DFT results

crystal & space group & system & theory & remark & result \\
\hline
α-Sr2VO4 & I4/mmm & - & PBEsol & - & electronic DOS in a window of about ±0.2 eV centered on the Fermi energy 0.324 states/eV per atom; degree of spin polarisation around E$_F$ 82.46 %; largest on-site spin moment 0.584 μ_B \\
MnSnGe & P4/nmm & - & LDA & not the ground state & electronic DOS in a window of about ±0.2 eV centered on the Fermi energy 0.960 states/eV per atom; degree of spin polarisation around E$_F$ -38.27 %; largest on-site spin moment 2.595 μ_B \\
YTaC$_2$ & R$\bar{3}$m & (11$\bar{2}$0)-oriented surface, d$_{slab}$ = 9.7 Å & RPBE & - & electronic DOS in a window of about ±0.2 eV centered on the Fermi energy 0.253 states/eV per atom \\
MoAg & P2$_1$/m & (010)-oriented surface, d$_{slab}$ = 8.2 Å & PBE & - & electronic DOS in a window of about ±0.2 eV centered on the Fermi energy 0.608 states/eV per atom \\
SnGe & P$\bar{6}$m2 & (0001)-oriented surface, 21.1-Å-thick slab passivated with hydrogen & PBE & - & electronic DOS in a window of about ±0.2 eV centered on the Fermi energy 0.020 states/eV per atom \\
TiCuAl$_4$ & P4/nmm & (100)-oriented surface, d$_{slab}$ = 6.1 Å & LDA & - & electronic DOS in a window of about ±0.2 eV centered on the Fermi energy 0.839 states/eV per atom \\
Ba$_3$Al$_2$Si$_2$ & - & slab model of the (010) surface, ca. 10 Å thick, outermost barium exchanged for strontium & r2SCAN & - & electronic DOS in a window of about ±0.2 eV centered on the Fermi energy 0.598 states/eV per atom \\
PdNiGeSi & Pmn21 & - & BLYP & - & electronic DOS in a window of about ±0.2 eV centered on the Fermi energy 0.295 states/eV per atom \\
GaAl$_5$ & C2/m & (100)-oriented surface, d$_{slab}$ = 12.0 Å & PBE & - & electronic DOS in a window of about ±0.2 eV centered on the Fermi energy 0.399 states/eV per atom \\
CuNi$_3$ & - & slab model of the (111) surface, ca. 8 Å thick, outermost copper exchanged for cobalt & PBEsol & - & electronic DOS in a window of about ±0.2 eV centered on the Fermi energy 1.351 states/eV per atom; degree of spin polarisation around E$_F$ -78.03 %; largest on-site spin moment 1.843 μ_B \\
In$_2$AsBi & P4mm & - & r2SCAN+D3(BJ) & - & electronic DOS in a window of about ±0.2 eV centered on the Fermi energy 0.220 states/eV per atom; mean carrier speed at the Fermi energy 5.383 10⁵ m/s \\
NbMoN$_2$ & P$\bar{6}$m2 & (11$\bar{2}$0)-oriented surface, d$_{slab}$ = 7.3 Å & PW91 & - & electronic DOS in a window of about ±0.2 eV centered on the Fermi energy 0.409 states/eV per atom \\
CoAl & P$\bar{6}$m2 & (11$\bar{2}$0)-oriented surface, d$_{slab}$ = 4.1 Å & LDA & - & electronic DOS in a window of about ±0.2 eV centered on the Fermi energy 1.345 states/eV per atom; largest on-site spin moment 0.997 μ_B \\
HfTi2Fe & P4/mmm & - & WC & - & electronic DOS in a window of about ±0.2 eV centered on the Fermi energy 1.040 states/eV per atom; mean carrier speed at the Fermi energy 3.037 10⁵ m/s \\
Ti$_2$BC & - & slab model of the (100) surface, roughly 9 angstroms thick, using the ordered phase's crystallographic axes, outermost titanium atoms replaced by zirconium & PBE & - & electronic DOS in a window of about ±0.2 eV centered on the Fermi energy 0.400 states/eV per atom \\
Ag & Fm-3m & (001) surface, 4.1 Å film & PBE & - & electronic DOS in a window of about ±0.2 eV centered on the Fermi energy 0.344 states/eV per atom \\